- MoCl4 adsorbed on Mo(321) precovered with 7.2 CH3 per nm², 1.11 nm² cell: r2SCAN+rVV10//rev-vdW-DF2 (remark: the same calculation in rev-vdW-DF2 missed its lab check on clean surfaces; the layer rearranges into a higher form than its reference, and a lower one may exist; an adsorbed state may be short-lived; it may split as it lands; the search may have missed a lower arrangement of the layer) coverage-induced change in adsorption energy from the clean surface (positive if weaker) 3.15 eV
- CH3CHI adsorbed on Ru(0001) precovered with 0.6 cymene per nm², 1.59 nm² cell, cymene: p-cymene: r2SCAN+rVV10//rev-vdW-DF2 (remark: the same calculation in rev-vdW-DF2 missed its lab check on clean surfaces; the clean surface's cell may differ in width) coverage-induced change in adsorption energy from the clean surface (positive if weaker) 0.11 eV
- atomic I adsorbed on Co/Si-terminated CoSi(100) precovered with 2.6 acac per nm², 1.56 nm² cell, acac: acetylacetonate: rev-vdW-DF2 (remark: this method missed its lab check on clean surfaces; the layer rearranges into a higher form than its reference, and a lower one may exist; the clean surface's cell may differ in width) coverage-induced change in adsorption energy from the clean surface (positive if weaker) 0.47 eV
- OH adsorbed on the Rh(111) surface with 1.9 preadsorbed EtCp ligands per nm², periodic surface cell of 1.57 square nanometres: rev-vdW-DF2 (remark: this method missed its lab check on clean surfaces; the clean surface's cell may differ in width) coverage-induced change in adsorption energy from the clean surface (positive if weaker) -0.01 eV